CuAu-ordered Ga2AsSb in P-4m2, on the lattice of Al2AsSb by HSE06 → computed E_g 0.38 eV; vs measured: unstrained GaAs0.5Sb0.5 (alloy, F-43m): band gap = 0.81 eV